Computed values

Within GGA-PBEsol, face-centered cubic elemental thallium (+1.5% shear strain between [001] and [110]) is found to have a mean distance to the nearest neighbour of 3.391 Å, a shortest distance from Tl to its first shell of neighbours of 3.391 Å and a longest distance from Tl to its first shell of neighbours of 3.427 Å. AgNbP2 in R-3m, rhombohedral was studied in GGA-PBEsol, where its density equals 6.643 g/cm³, its mean distance to the nearest neighbour equals 2.589 Å, its lattice constant a equals 3.120 Å, its lattice constant c equals 23.36 Å and its mean distance from the Nb site to its 6 nearest neighbours equals 2.522 Å. half-Heusler TaFeSb in F-43m (+1% biaxial strain in the (001) plane, other dimensions held) was studied in GGA-PBEsol (remark: without LO-TO splitting), where its highest zone-center phonon frequency equals 269 cm-1. Within r²SCAN+rVV10, BiSbSTe2 in R3m is found to have a computed band gap of 0.43 eV. YSc2InN4 in P4/mmm, tetragonal was studied in GGA-PBEsol, where its bulk modulus equals 188 GPa. ordered Cd0.5Hg0.5Te in P-4m2, tetragonal was studied in GGA-PBEsol (remark: doubtful), where its shear modulus (Hill average) equals 12.47 GPa, its Young's modulus (Hill average) equals 34.02 GPa, its elastic constant C11 equals 62.30 GPa, its elastic constant C12 equals 26.37 GPa, its elastic constant C13 equals 36.70 GPa and its elastic constant C33 equals 51.36 GPa. Within GGA-PBEsol, a two-dimensional structure of TaSn3Se8 (+2% biaxial strain in its plane) (remark: doubtful) is found to have a density of states within about 0.2 eV of the Fermi level of 0.255 states/eV per atom. Within PET-OMat-S (machine-learned potential), PbSiCSn in P3m1, trigonal is found to have a volume of 22.5 Å³/atom.